CHNH₂(ads) → NH₂(ads) + CH(ads) on Mo(111) by RPBE//rev-vdW-DF2 (remark: not checked against measurements) -> reaction energy (each species adsorbed separately) -1.16 eV
H atom transfer from adsorbed CH₃CH(CH₂)CH₃ to the Al-terminated RuAl(100) surface, leaving CH₃C(CH₂)CH₃* by RPBE//rev-vdW-DF2 (remark: not checked against measurements) -> reaction energy (each species adsorbed separately) 0.59 eV